InAl2NAs2 (I-4m2), +1% biaxial strain in the (001) plane by TPSSh -> calculated band-gap energy 0.35 eV
V4NiPd (Cmmm), +1.5% biaxial strain in the (001) plane by r2SCAN meta-GGA -> calculated band-gap energy 0.00 eV
InGaAl2P4 (P-4m2) by vdW-DF3-opt2 -> calculated band-gap energy 1.53 eV
CaMnF6 (R-3), -1.5% uniaxial strain along [0001] by HSE06 hybrid DFT -> calculated band-gap energy 5.64 eV
LiFeCl4 (Cmmm) by PBE0 -> calculated band-gap energy 3.52 eV
GaAlAsSb (Pmm2), at 3 GPa by PBEsol+D3 -> calculated band-gap energy 0.30 eV
RhAg (P-3m1) by r2SCAN meta-GGA -> calculated band-gap energy 0.00 eV
Fr2AsCl5 (I4mm) by HSE06 hybrid DFT -> calculated band-gap energy 4.18 eV
Mg3ZnY2Si4 (Fmmm) by HSE06 hybrid DFT -> calculated band-gap energy 0.00 eV
Ag2HfCl6 (R-3) by r²SCAN+SOC -> calculated band-gap energy 3.36 eV
TiO2 (Fd-3m) by HSE06 hybrid DFT -> calculated band-gap energy 4.94 eV [measured: TiO2 (phase not stated): band gap 3.0 eV (bulk)]
BaHfV2O8 (P-3m1), -1% biaxial strain in the (10-10) plane by TPSSh -> calculated band-gap energy 4.12 eV
MnRe3Ga4Si4 (I4mm) by HSE06 hybrid DFT -> calculated band-gap energy 0.87 eV
V2PtSi2 (Immm), on the lattice of V2NiSi2 by HSE06 hybrid DFT -> calculated band-gap energy 0.00 eV
merenskyite (PdTe2), +1% uniaxial strain along [11-20] by HSE06 hybrid DFT -> calculated band-gap energy 0.00 eV [measured: unstrained PdTe2 (C6, P-3m1): band gap 0 eV (a metal, no gap)]
Hf6Sc2In (Immm) by r²SCAN+SOC -> calculated band-gap energy 0.00 eV
CoTaO3 (R-3), on the lattice of CoVO3 by HSE06 hybrid DFT (remark: doubtful) -> calculated band-gap energy 0.42 eV
SrPbTeO6 (P312) by SCAN0 -> calculated band-gap energy 4.29 eV
CaPtGe (Imm2), at 4.5 GPa by HSE06 hybrid DFT -> calculated band-gap energy 0.00 eV
Nb6Pt3CuNi2 (C2/m) by HSE06 hybrid DFT -> calculated band-gap energy 0.00 eV
MoCo (P4/mmm) by DFT-LDA -> calculated band-gap energy 0.00 eV
Mg2CdHgTe4 (P3m1) by WC -> calculated band-gap energy 0.63 eV
BeCd4S5 (I-4) by r²SCAN+D4 -> calculated band-gap energy 2.07 eV
MgCdZnO3 (P3m1), -0.75% uniaxial strain along [1-100] by LDA+U -> calculated band-gap energy 0.58 eV